First-principles data

## pristine copper (111) substrate, Si atom (in SiH; bonded to H, and to 4 Cu of the surface) of the adsorbed product of the step SiH2* → SiH* + H* (earlier: SiH4 dissociates at its bond to H, then the fragment gives H to the face), adsorbate coverage of 1.14 per nm²
r2SCAN+rVV10 results
remark: the product may have lower forms
bond distance R(Si–H): 1.49 Å
closest Si–Cu contact distance to the surface: 2.19 Å
distance from Si to the farthest surface Cu atom bonded to it: 2.65 Å
height above the topmost non-hydrogen atom of the adsorbate-free surface: 1.6 Å

## Ge(100)-(2×1), with one H on each dimer atom, Si atom (in C4H12NSi; bonded to 2 H and N, and to Ge of the surface) of the adsorbed product of the step Ge-H* + SiH2(NEt2)2 → Ge-SiH2(NEt2)* + HNEt2, coverage 0.78 per nm²
r2SCAN+rVV10 results
remark: the product may have lower forms
bond distance R(Si–H): 1.49 Å
bond distance R(Si–N): 1.71 Å
Si–Ge(surf) bond length: 2.40 Å
height above the topmost non-hydrogen atom of the adsorbate-free surface: 2.2 Å